Computed values

[r2SCAN] Al₇ScO₁₂ in R-3: bulk modulus B0 = 245 GPa